Computed values

When the reaction C3H8Cl2NSi* + H* → C3H9Cl2NSi at a full inhibitor layer of trichloro(propyl)silane (bound by Si(nPr)Cl3 + H* → SiC3H7Cl2* + HCl; 2.6 per nm²) on a-Si3N4 slab terminated by NH2 (4.3 nm⁻²) and NH (4.3 nm⁻²) (cell footprint 1.16 nm²) is calculated with transition-state theory on rev-vdW-DF2//r2SCAN+rVV10 (remark: r2SCAN+rVV10 missed its lab check on layers' densities and losses; its edge-sharing tetrahedra may be unusually reactive; one patch of a glass that a learned potential made; the slab has a lower form), the Arrhenius activation energy for the forward reaction (250 °C) is 2.58 eV and the base-10 logarithm of the forward rate constant in s⁻¹ at 250 °C is -11.4. We ran transition-state theory on optB88-vdW//r2SCAN+rVV10 on the reaction C2H5O* + H* → EtOH at a full inhibitor layer of ethanol (bound by EtOH + OH* → C2H5O* + H2O; 5.4 per nm²) on a-Al2O3 (7.2 OH/nm²) (cell footprint 1.11 nm²) (remark: r2SCAN+rVV10 missed its lab check on layers' densities and losses; one patch of a glass that a learned potential made; the slab has a lower form) and found that its Arrhenius activation energy for the forward reaction (250 °C) is 0.18 eV, its base-10 logarithm of the forward rate constant in s⁻¹ at 250 °C is 11.1, its log10 k_r (reverse reaction, k_r in s⁻¹) at 250 °C is 11.2, its Arrhenius activation energy of the gaseous product's desorption step, 250 °C is 0.75 eV and its log10 k_des (k_des in s⁻¹) for the gaseous product at 250 °C is 9.7. We ran transition-state theory on rev-vdW-DF2//r2SCAN+rVV10 on the reaction C3H7Cl2OSi* + H* → C3H8Cl2OSi at a full inhibitor layer of trichloro(propyl)silane (bound by Si(nPr)Cl3 + H* → SiC3H7Cl2* + HCl; 2.5 per nm²) on a-HfO2 (6.7 OH/nm²) (cell footprint 1.19 nm²) (remark: r2SCAN+rVV10 missed its lab check on layers' densities and losses; one patch of a glass that a learned potential made) and found that its Arrhenius activation energy for the forward reaction (250 °C) is 1.00 eV, its base-10 logarithm of the forward rate constant in s⁻¹ at 250 °C is 3.0, its log10 k_r (reverse reaction, k_r in s⁻¹) at 250 °C is 12.9, its Arrhenius activation energy of the gaseous product's desorption step, 250 °C is 1.22 eV and its log10 k_des (k_des in s⁻¹) for the gaseous product at 250 °C is 7.1. We ran transition-state theory on r2SCAN+rVV10 on the reaction C5H9O* → C4H9* + CO* at a full inhibitor layer of pivalic acid (bound by tBuCOOH → C5H9O* + O* + ½ H2; 2.6 per nm²) on clean (110) surface of molybdenum (cell footprint 1.54 nm²) (remark: this method missed its lab check on layers' densities and losses) and found that its Arrhenius activation energy for the forward reaction (250 °C) is 1.69 eV, its log10 of the forward-reaction A-factor (in 1/s) at 250 °C is 13.3, its base-10 logarithm of the forward rate constant in s⁻¹ at 250 °C is -3.0 and its lg(r_f / s⁻¹) per site, reverse reaction excluded, T = 250 °C is -3.0. When the reaction C3H7Cl2Si* → C3H7* + Cl2Si* at a full inhibitor layer of trichloro(propyl)silane (bound by Si(nPr)Cl3 → SiC3H7Cl2* + Cl*; 2.0 per nm²) on clean (111) surface of copper (cell footprint 1.48 nm²) is calculated with transition-state theory on rev-vdW-DF2//r2SCAN+rVV10 (remark: r2SCAN+rVV10 missed its lab check on layers' densities and losses; an unconfirmed saddle; with estimated vibrations), the Arrhenius activation energy for the forward reaction (250 °C) is 1.54 eV, the base-10 logarithm of the forward rate constant in s⁻¹ at 250 °C is -1.3 and the lg(r_f / s⁻¹) per site, reverse reaction excluded, T = 250 °C is -1.3. When the reaction CH3O3S* → CH3O2S* + O* at a full inhibitor layer of methanesulfonic acid (bound by MeSO3H → CH3SO3* + ½ H2; 6.1 per nm²) on bare W(110) (1.48 nm² cell) is calculated with transition-state theory on rev-vdW-DF2//r2SCAN+rVV10 (remark: r2SCAN+rVV10 missed its lab check on layers' densities and losses), the Arrhenius activation energy for the forward reaction (250 °C) is 1.14 eV and the base-10 logarithm of the forward rate constant in s⁻¹ at 250 °C is 2.7. When the reaction C4H9S* + H* → BuSH at a full inhibitor layer of butanethiol (bound by BuSH + OH* → C4H9S* + H2O; 2.7 per nm²) on a-TiO2 (4.1 OH/nm²) (cell footprint 1.46 nm²) is calculated with transition-state theory on optB88-vdW//r2SCAN+rVV10 (remark: r2SCAN+rVV10 missed its lab check on layers' densities and losses; a higher saddle may lie on the way; one patch of a glass that a learned potential made; the reference surface relaxed to a lower form), the Arrhenius activation energy for the forward reaction (250 °C) is 0.78 eV, the base-10 logarithm of the forward rate constant in s⁻¹ at 250 °C is 5.2 and the log10 k_r (reverse reaction, k_r in s⁻¹) at 250 °C is 1.7. When the reaction C4H12NOSi* + H* → C4H13NOSi at a full inhibitor layer of bis(dimethylamino)dimethylsilane (bound by SiMe2(NMe2)2 + H* → SiC4H12N* + C2H7N; 2.1 per nm²) on a-SiO2 (4.1 OH/nm²) (cell footprint 1.45 nm²) is calculated with transition-state theory on r2SCAN+rVV10 (remark: this method missed its lab check on layers' densities and losses; a lower path may exist; one patch of a glass that a learned potential made; the products lie above the transition state; the slab has a lower form), the Arrhenius activation energy for the forward reaction (250 °C) is 1.66 eV, the log10 of the forward-reaction A-factor (in 1/s) at 250 °C is 12.8 and the base-10 logarithm of the forward rate constant in s⁻¹ at 250 °C is -3.2. We ran transition-state theory on ωB97M-V//r2SCAN+rVV10 on the reaction C3H9OSi* + H* → C3H10OSi at a full inhibitor layer of (dimethylamino)trimethylsilane (bound by SiMe3(NMe2) + H* → SiC3H9* + C2H7N; 3.0 per nm²) on hydroxylated monoclinic ZrO2 (-111) surface with a bridging OH density of 4.5 nm⁻² (cell footprint 1.33 nm²) (remark: r2SCAN+rVV10 missed its lab check on layers' densities and losses) and found that its Arrhenius activation energy for the forward reaction (250 °C) is 0.61 eV, its base-10 logarithm of the forward rate constant in s⁻¹ at 250 °C is 6.3, its log10 k_r (reverse reaction, k_r in s⁻¹) at 250 °C is 13.0, its Arrhenius activation energy of the gaseous product's desorption step, 250 °C is 1.44 eV and its log10 k_des (k_des in s⁻¹) for the gaseous product at 250 °C is 5.2. When the reaction C3H9OSi* + H* → C3H10OSi at a full inhibitor layer of (dimethylamino)trimethylsilane (bound by SiMe3(NMe2) + H* → SiC3H9* + C2H7N; 2.7 per nm²) on amorphous MoO3 with 4.1 OH per nm² (a model of molybdenum's native oxide) (1.46 nm² cell) is calculated with transition-state theory on HSE06-D3(BJ)//r2SCAN+rVV10 (remark: r2SCAN+rVV10 missed its lab check on layers' densities and losses; an approximate top, which may be no true saddle; one patch of a glass that a learned potential made; with estimated vibrations), the Arrhenius activation energy for the forward reaction (250 °C) is 0.81 eV, the base-10 logarithm of the forward rate constant in s⁻¹ at 250 °C is 5.7 and the log10 k_r (reverse reaction, k_r in s⁻¹) at 250 °C is 7.6. We ran transition-state theory on r2SCAN+rVV10 on the reaction C2F3O2* → CF3* + CO2 at a full inhibitor layer of CF3COOH (bound by CF3COOH → C2O2F3* + ½ H2; 6.3 per nm²) on clean (0001) surface of ruthenium (cell footprint 1.57 nm²) (remark: this method missed its lab check on layers' densities and losses; other bonds change too; with estimated vibrations) and found that its Arrhenius activation energy for the forward reaction (250 °C) is 2.01 eV, its log10 of the forward-reaction A-factor (in 1/s) at 250 °C is 13.1, its base-10 logarithm of the forward rate constant in s⁻¹ at 250 °C is -6.3 and its log10 k_r (reverse reaction, k_r in s⁻¹) at 250 °C is 7.6.